Relaxed structures from a DFT study of S on C's site next to interstitial C in SiC (P63mc); 4H polytype

They can include metastable forms, forms that only their symmetry keeps from distorting, and reference structures, such as a clean host or a free molecule. Many lattices were held, and may come from another functional. Learned potentials proposed many of the starting structures, and made any amorphous part.

A supercell with the defect (48 C, 1 S and 48 Si atoms, charge +1, net moment 1 μB), relaxed in r2SCAN:
97
Lattice="9.2337 5.3311 0 -9.2337 5.3311 0 0 5.3311 10.0772" pbc="T T T"
Si -4.623 2.674 0.011
Si -6.12 5.335 0.002
Si 3.06 5.334 0.003
Si -4.617 7.965 0.008
Si -1.527 7.986 0.012
Si 1.58 8.011 0.015
Si 1.634 2.697 0.081
Si 5.916 5.166 0.106
Si 0.075 5.451 0.084
Si 0.222 10.543 0.092
C -1.515 2.687 1.777
C 1.573 2.659 1.937
C -6.152 5.331 1.888
C -3.081 5.324 1.874
C 3.076 5.329 1.892
C 6.132 5.313 1.924
C 0.009 5.378 1.946
C -4.622 7.991 1.893
C -1.54 7.996 1.898
C 1.547 8.008 1.904
C 4.614 7.987 1.884
C 0.014 10.657 1.914
Si -0.005 1.805 2.492
Si -4.619 4.431 2.504
Si -1.532 4.438 2.49
Si 1.542 4.448 2.533
Si -6.145 7.094 2.548
Si -3.093 7.092 2.504
Si 3.08 7.102 2.529
Si 6.182 7.133 2.473
Si -1.539 9.765 2.526
Si 4.59 4.425 2.559
Si 0.008 7.133 2.554
Si 1.565 9.769 2.553
C -1.547 4.434 4.395
C 1.541 4.441 4.414
C -6.168 7.093 4.426
C -3.123 7.079 4.373
C -0.003 7.125 4.442
C 3.068 7.098 4.416
C 6.162 7.104 4.383
C 4.587 9.746 4.387
C -4.629 9.763 4.436
C -1.537 9.775 4.416
C 1.54 9.774 4.428
C -0.011 12.441 4.393
Si -3.12 5.292 4.975
Si 0.002 5.328 5
Si 3.067 5.33 5.05
Si -7.706 7.998 5.026
Si -4.645 7.981 5.04
Si -1.593 7.982 4.966
Si 4.615 7.976 5.016
Si 7.691 7.99 5.027
Si -3.08 10.664 5.028
Si 0.008 10.672 5.037
Si 3.074 10.655 5.046
Si 1.543 8.008 5.056
C -1.915 7.796 6.771
C -0.012 5.334 6.897
C -4.727 7.984 6.923
C 1.628 8.017 6.935
C 4.63 7.953 6.905
C 6.051 10.535 6.869
C -3.074 10.647 6.914
C -6.179 10.672 6.935
C 3.071 10.657 6.934
C 0.064 10.756 6.915
C -1.54 13.31 6.928
C 1.52 13.37 6.913
Si -1.659 6.077 7.253
Si 6.136 8.811 7.538
Si -3.23 8.886 7.538
Si -4.625 11.535 7.546
Si 4.588 11.539 7.543
Si -0.012 14.213 7.543
Si 1.525 6.255 7.562
Si -6.205 8.907 7.556
Si 3.149 8.877 7.558
Si -1.521 11.529 7.566
Si 1.57 11.627 7.554
Si 0.37 9.127 7.727
C -1.115 8.26 7.845
S -1.585 6.15 9.439
C 6.149 8.83 9.447
C -3.159 8.937 9.429
C -4.614 11.557 9.442
C 4.598 11.551 9.449
C 1.563 6.252 9.466
C -6.152 8.906 9.453
C 3.139 8.891 9.455
C -1.515 11.548 9.465
C 1.58 11.62 9.453
C 0.023 14.197 9.451
C 0.277 9.086 9.619
Si -1.429 8.306 9.79
Si -3.086 10.68 10.072

A supercell with the defect (48 C, 1 S and 48 Si atoms, charge +1, net moment 1 μB), relaxed in HSE06:
97
Lattice="9.2337 5.3311 0 -9.2337 5.3311 0 0 5.3311 10.0772" pbc="T T T"
Si -4.623 2.674 0.01
Si -6.121 5.336 0.001
Si 3.059 5.334 0.001
Si -4.616 7.964 0.008
Si -1.527 7.986 0.013
Si 1.58 8.011 0.015
Si 1.636 2.696 0.08
Si 5.912 5.165 0.107
Si 0.075 5.452 0.084
Si 0.223 10.542 0.092
C -1.515 2.688 1.772
C 1.574 2.659 1.938
C -6.152 5.331 1.888
C -3.081 5.324 1.874
C 3.076 5.329 1.891
C 6.132 5.313 1.925
C 0.009 5.379 1.947
C -4.621 7.991 1.893
C -1.54 7.996 1.899
C 1.546 8.008 1.904
C 4.613 7.987 1.884
C 0.014 10.657 1.915
Si -0.005 1.806 2.49
Si -4.62 4.431 2.503
Si -1.532 4.437 2.489
Si 1.542 4.448 2.532
Si -6.144 7.094 2.548
Si -3.092 7.093 2.504
Si 3.08 7.102 2.528
Si 6.183 7.134 2.472
Si -1.539 9.765 2.526
Si 4.59 4.425 2.56
Si 0.008 7.134 2.556
Si 1.565 9.77 2.553
C -1.547 4.434 4.395
C 1.541 4.441 4.413
C -6.168 7.093 4.426
C -3.122 7.079 4.375
C -0.003 7.126 4.443
C 3.068 7.097 4.415
C 6.163 7.105 4.381
C 4.586 9.746 4.386
C -4.629 9.763 4.437
C -1.537 9.775 4.416
C 1.54 9.774 4.428
C -0.011 12.441 4.392
Si -3.12 5.292 4.974
Si 0.002 5.328 4.999
Si 3.066 5.33 5.05
Si -7.706 7.998 5.025
Si -4.645 7.981 5.041
Si -1.593 7.983 4.968
Si 4.616 7.976 5.015
Si 7.691 7.99 5.027
Si -3.08 10.664 5.027
Si 0.008 10.673 5.036
Si 3.074 10.655 5.046
Si 1.545 8.008 5.056
C -1.915 7.798 6.776
C -0.012 5.334 6.897
C -4.729 7.984 6.923
C 1.631 8.018 6.935
C 4.632 7.952 6.904
C 6.049 10.535 6.869
C -3.074 10.647 6.914
C -6.18 10.672 6.935
C 3.071 10.657 6.935
C 0.065 10.756 6.915
C -1.54 13.309 6.928
C 1.519 13.37 6.912
Si -1.66 6.077 7.253
Si 6.137 8.81 7.539
Si -3.234 8.887 7.539
Si -4.625 11.534 7.546
Si 4.588 11.539 7.543
Si -0.013 14.213 7.543
Si 1.524 6.256 7.562
Si -6.207 8.907 7.556
Si 3.151 8.877 7.558
Si -1.521 11.527 7.566
Si 1.57 11.628 7.553
Si 0.373 9.128 7.729
C -1.111 8.254 7.848
S -1.586 6.147 9.439
C 6.149 8.83 9.447
C -3.159 8.936 9.429
C -4.614 11.556 9.442
C 4.597 11.551 9.449
C 1.563 6.252 9.465
C -6.153 8.907 9.453
C 3.14 8.891 9.454
C -1.516 11.548 9.466
C 1.58 11.62 9.452
C 0.023 14.196 9.451
C 0.278 9.087 9.619
Si -1.428 8.308 9.789
Si -3.086 10.681 10.071

A supercell with the defect (48 C, 1 S and 48 Si atoms, charge +1, net moment 1 μB), relaxed in PBEsol:
97
Lattice="9.2337 5.3311 0 -9.2337 5.3311 0 0 5.3311 10.0772" pbc="T T T"
Si -6.121 5.335 0.001
Si 3.057 5.332 0.001
Si -4.616 7.963 0.008
Si -1.526 7.986 0.011
Si 1.58 8.014 0.015
Si 4.61 8.002 0.011
Si 1.64 2.692 0.081
Si 5.908 5.159 0.109
Si 0.073 5.458 0.086
Si 0.222 10.542 0.091
C -1.514 2.687 1.767
C 1.574 2.658 1.94
C -6.152 5.332 1.887
C -3.081 5.324 1.875
C 3.075 5.329 1.89
C 6.132 5.314 1.929
C 0.008 5.379 1.949
C -4.622 7.992 1.893
C -1.54 7.997 1.899
C 1.546 8.009 1.903
C 4.613 7.986 1.885
C 0.012 10.658 1.916
Si -0.006 1.806 2.491
Si -4.62 4.43 2.503
Si -1.532 4.438 2.49
Si 1.542 4.448 2.531
Si -6.143 7.093 2.55
Si -3.092 7.093 2.503
Si 3.079 7.102 2.528
Si 6.184 7.133 2.472
Si -1.539 9.767 2.525
Si 4.589 4.425 2.561
Si 0.008 7.136 2.556
Si 1.565 9.771 2.553
C -1.547 4.434 4.395
C 1.542 4.441 4.412
C -6.166 7.092 4.429
C -3.123 7.078 4.374
C -0.002 7.126 4.443
C 3.067 7.097 4.415
C 6.163 7.105 4.38
C 4.585 9.746 4.386
C -4.629 9.763 4.438
C -1.537 9.777 4.415
C 1.539 9.774 4.428
C -0.011 12.443 4.391
Si -3.12 5.292 4.974
Si 0.002 5.327 4.999
Si -7.706 7.998 5.024
Si -4.642 7.982 5.042
Si -1.592 7.984 4.96
Si 4.615 7.976 5.014
Si 7.691 7.991 5.028
Si -3.08 10.665 5.027
Si 0.008 10.674 5.034
Si 3.074 10.655 5.047
Si 3.066 5.33 5.05
Si 1.543 8.008 5.055
C -1.908 7.796 6.769
C -0.007 5.331 6.897
C 4.629 7.949 6.902
C -4.721 7.983 6.924
C 1.624 8.016 6.934
C 6.044 10.53 6.868
C -3.072 10.649 6.913
C -6.181 10.673 6.935
C 3.07 10.656 6.935
C 0.063 10.762 6.911
C -1.54 13.309 6.928
C 1.522 13.371 6.91
Si -1.657 6.068 7.252
Si 6.135 8.807 7.539
Si -3.227 8.895 7.545
Si -4.626 11.533 7.545
Si 4.59 11.538 7.544
Si -0.012 14.213 7.543
Si 1.522 6.255 7.562
Si -6.204 8.909 7.557
Si 3.149 8.877 7.557
Si -1.521 11.528 7.566
Si 1.571 11.629 7.552
Si 0.374 9.137 7.732
C -1.122 8.261 7.847
S -1.591 6.15 9.44
C 6.15 8.825 9.444
C -3.158 8.936 9.434
C -4.614 11.555 9.441
C 1.58 11.621 9.449
C 4.596 11.551 9.448
C 0.022 14.195 9.448
C 1.564 6.253 9.464
C -6.15 8.906 9.452
C 3.14 8.891 9.452
C -1.516 11.547 9.465
C 0.28 9.087 9.623
Si -1.426 8.307 9.808
Si -3.085 10.682 10.072

A supercell with the defect (48 C, 1 S and 48 Si atoms, charge +1, net moment 1 μB), relaxed in RPBE:
97
Lattice="9.2337 5.3311 0 -9.2337 5.3311 0 0 5.3311 10.0772" pbc="T T T"
Si -6.121 5.335 0.001
Si 3.058 5.332 0.001
Si -4.616 7.964 0.008
Si -1.526 7.986 0.012
Si 1.579 8.013 0.015
Si 4.609 8.003 0.011
Si 1.64 2.692 0.082
Si 5.908 5.16 0.109
Si 0.073 5.457 0.086
Si 0.224 10.541 0.092
C -1.515 2.687 1.768
C 1.574 2.658 1.94
C -6.152 5.332 1.887
C -3.08 5.323 1.875
C 3.075 5.329 1.891
C 6.132 5.314 1.929
C 0.007 5.379 1.949
C -4.621 7.992 1.892
C -1.54 7.997 1.899
C 1.546 8.009 1.903
C 4.613 7.986 1.885
C 0.013 10.658 1.917
Si -0.006 1.806 2.491
Si -4.619 4.431 2.503
Si -1.532 4.437 2.491
Si 1.542 4.448 2.531
Si -6.143 7.093 2.55
Si -3.092 7.092 2.503
Si 3.08 7.102 2.529
Si 6.184 7.134 2.473
Si -1.539 9.766 2.525
Si 4.589 4.426 2.561
Si 0.008 7.136 2.556
Si 1.565 9.771 2.553
C -1.546 4.434 4.395
C 1.542 4.441 4.412
C -6.167 7.093 4.428
C -3.123 7.079 4.373
C -0.002 7.126 4.443
C 3.067 7.097 4.415
C 6.163 7.105 4.38
C 4.586 9.746 4.386
C -4.629 9.763 4.438
C -1.537 9.777 4.415
C 1.539 9.774 4.428
C -0.012 12.442 4.391
Si -3.119 5.293 4.975
Si 0.002 5.328 4.999
Si -7.706 7.998 5.024
Si -4.642 7.982 5.042
Si -1.592 7.984 4.958
Si 4.616 7.976 5.014
Si 7.691 7.99 5.028
Si -3.08 10.665 5.027
Si 0.008 10.674 5.034
Si 3.074 10.655 5.047
Si 3.066 5.33 5.05
Si 1.544 8.008 5.054
C -1.912 7.8 6.765
C -0.007 5.333 6.898
C -4.724 7.983 6.924
C 1.626 8.015 6.933
C 4.63 7.95 6.902
C 6.046 10.532 6.869
C -3.073 10.649 6.914
C -6.18 10.672 6.935
C 3.07 10.656 6.935
C 0.062 10.759 6.911
C -1.54 13.309 6.928
C 1.521 13.371 6.911
Si -1.656 6.074 7.253
Si 6.136 8.808 7.539
Si -3.229 8.892 7.544
Si -4.625 11.533 7.546
Si 4.589 11.539 7.544
Si -0.013 14.213 7.543
Si 1.523 6.254 7.562
Si -6.205 8.908 7.557
Si 3.149 8.877 7.557
Si -1.522 11.528 7.566
Si 1.57 11.628 7.552
Si 0.377 9.135 7.732
C -1.118 8.258 7.848
S -1.589 6.148 9.442
C 6.15 8.826 9.444
C -3.16 8.935 9.434
C -4.613 11.555 9.441
C 1.58 11.621 9.45
C 4.596 11.552 9.448
C 0.021 14.194 9.448
C 1.564 6.254 9.463
C -6.151 8.907 9.452
C 3.141 8.891 9.452
C -1.516 11.546 9.465
C 0.28 9.086 9.625
Si -1.428 8.307 9.805
Si -3.085 10.681 10.072
